Computed values

r²SCAN gives an In atom (bonded to 5 O; 2.83 Å from the defect) at an O vacancy (charge +2; the missing O was bonded to 4 In; nearest metals In at 2.5 Å, In at 2.6 Å, In at 2.6 Å, In at 2.8 Å and In at 3.3 Å) in amorphous In2O3 (remark: such values missed their lab check, which had only other elements; a learned potential made the glass) a C_Q (e²qQ/h) of ¹¹⁵In of -242 MHz and an electric field gradient asymmetry parameter of 0.86.

HSE06 on r2SCAN geometries predicts that an In atom (bonded to 6 O and 1 H; to 6 O without the defect; 2.05 Å from the defect) at interstitial H (charge -1; as H on metal; nearest metals In at 1.7 Å, In at 2.1 Å, In at 3.1 Å, Ga at 3.2 Å and Ga at 3.4 Å) in amorphous InGaZnO_x (In/Ga/Zn molar ratio 4/1/1) (remark: such values missed their lab check, which had only other elements; a learned potential made the glass; usually not the lowest form at this charge) has a C_Q (e²qQ/h) of ¹¹⁵In of -206 MHz.

r²SCAN gives an In atom (bonded to 5 O at 2.03 to 2.19 Å) in amorphous InGaZnO_x (In/Ga/Zn molar ratio 10/1/1) (undefected host, quenched structure no. 2) (remark: such values missed their lab check, which had only other elements; a learned potential made the glass) a C_Q (e²qQ/h) of ¹¹⁵In of 371 MHz and an electric field gradient asymmetry parameter of 0.69.

HSE06 on r2SCAN geometries gives an In atom (bonded to 5 O and 1 H; to 6 O without the defect; 2.04 Å from the defect) at an O vacancy holding one H (charge +1; as H on metal; the missing O was bonded to 1 In, 1 Ga and 1 Zn; nearest metals Zn at 1.7 Å, In at 2.1 Å, Ga at 2.5 Å, Ga at 3.0 Å and Zn at 3.6 Å) in amorphous InGaZnO_x (In/Ga/Zn molar ratio 2/1/1) (remark: such values missed their lab check, which had only other elements; a learned potential made the glass; includes a lasting rearrangement of the glass) a C_Q (e²qQ/h) of ¹¹⁵In of -141 MHz.